Crystal & Space group & Theory & Result \\
\hline
TiSc5N6(1 0 -1) & C2/m & r2SCAN & surface energy γ 1.4 J/m2 \\
ZnLi6O4 & P4_2/nmc & r2SCAN & calculated density 2.92 g/cm3; energy above the lowest-energy combination of other phases -10 meV atom⁻¹; cohesive energy per atom 3.97 eV atom⁻¹ \\
Fe2HoSi2(1 0 5) & I4/mmm & r2SCAN & work function φ 3.6 eV \\
Ba2Ir3O8 & R-3m & r2SCAN & shear modulus μ 38 GPa; elastic modulus (E) 103 GPa \\